DFT results

rev-vdW-DF2 gives the reaction CuH* → Cu* + H* on Al/Cu-terminated η2-CuAl(001) (axes b < c < a) a dTS(Cu-H), breaking bond of 2.65 Å, a magnitude of the TS imaginary frequency with the slab atoms held fixed of 384 cm^-1, a net charge on the adsorbate at the saddle point (Bader partitioning) of -1.04 e and an E_ZPE(TS) − E_ZPE(IS) of -0.06 eV.